Calculated properties

| Formula | Symmetry | Theory | Absorptive part of the interband relative permittivity at 0.5 eV | Absorptive part of the interband relative permittivity at 0.75 eV | Absorptive part of the interband relative permittivity at 1 eV | Absorptive part of the interband relative permittivity at 1.25 eV | Absorptive part of the interband relative permittivity at 1.5 eV | Absorptive part of the interband relative permittivity at 2 eV |
|---|---|---|---|---|---|---|---|---|
| Nb2Pd6Pt | C2/m | r2SCAN | 80 | 63 | 45 | 40 | 35 | 28 |